First-principles data

AM05 run on ordered Ta₀.₇₅Nb₀.₂₅W₀.₂₅Mo₀.₇₅ [Cmm2] finished: electronic density of states near the Fermi level (within about 0.2 eV) = 0.658 states/eV per atom
GGA-PBE run on ordered Mg₀.₂Cd₀.₈Te [Imm2], (010) biaxial strain, ε = +2.4% finished: lattice parameter a = 4.782 Å, b-axis length = 22.86 Å, cell parameter along the c axis = 6.747 Å, ρ = 5.006 g/cc, mean nearest-neighbor separation = 2.864 Å, d_min(Cd–first shell) = 2.879 Å